Calculated properties

BaBiPtSb (#63), antimony-121 Mössbauer spectra by r2SCAN+rVV10 => isomer shift against InSb (Sb) -0.46 mm/s, quadrupole coupling (Sb) -13.83 mm/s, field gradient Vzz (Sb) 31.5 ×10²¹ V/m², field gradient's asymmetry (Sb) 0.70
N2TaTi3 (#63) by DFT (r2SCAN) => interband ε2 (3 eV) 14, interband ε2 (5 eV) 8.0
O6OsScSr2 double perovskite by DFT (r2SCAN) => elastic constant (C46) -1.7 GPa
AgEu (#62) by DFT (r2SCAN) => elastic constant (C11) 46.0 GPa, elastic constant (C12) 31.2 GPa, elastic constant (C13) 23.5 GPa, elastic constant (C22) 57.2 GPa, elastic constant (C23) 30.6 GPa, elastic constant (C33) 55.2 GPa
AsC2SV4 (#187) by DFT (r2SCAN) => mean Bader basin volume (V) 8.5 Å³, mean Bader basin volume (C) 11.1 Å³, mean Bader basin volume (As) 18.7 Å³, mean Bader basin volume (S) 17.0 Å³
K2NaTcO4 (I-4) by r2SCAN+SOC => valence spin splitting 15 meV, valence spin splitting coefficient α 0.06 eV Å, conduction spin splitting 0.00 meV
AgCa3Ga (#63) by DFT (r2SCAN) => field gradient Vzz (Ag) 1.88 ×10²¹ V/m², field gradient's asymmetry (Ag) 0.17, field gradient Vzz (Ga) -0.47 ×10²¹ V/m², field gradient's asymmetry (Ga) 0.24, quadrupole coupling size (Ga) 1.94 MHz, highest NQR line (Ga) 0.981 MHz
FeMnSi (#156) by DFT (r2SCAN) => shear modulus 147 GPa, Young's modulus 346 GPa, Poisson ratio 0.18, density 7.21 g/cm³, hydrostatic bulk modulus 178 GPa, universal anisotropy index 0.23
PbInBrF2 (P21/m) by r2SCAN+rVV10 => volume 24.3 Å³ per atom
CeZnIn (P63/mmc) by DFT (r2SCAN) => electrons per atom (filled shells, In 5s) 1.3, band centre from the Fermi level (filled shells, In 5s) -5.57 eV, electrons per atom (filled shells, In 5p) 2.7, band centre from the Fermi level (filled shells, In 5p) -1.64 eV
Y2FeSi2 (C2/m) by DFT (r2SCAN) => field gradient Vzz (Fe) -3.03 ×10²¹ V/m², field gradient's asymmetry (Fe) 0.95
RbHClF (Ima2) by DFT (r2SCAN) => electron density of states mass 0.48 m_e, effective density of conduction states at 300 K 8.3e+18 per cm³, distance to the next conduction band 1.93 eV, hole mass 4.5 m_e, hole density of states mass 7.2 m_e, effective density of valence states at 300 K 4.9e+20 per cm³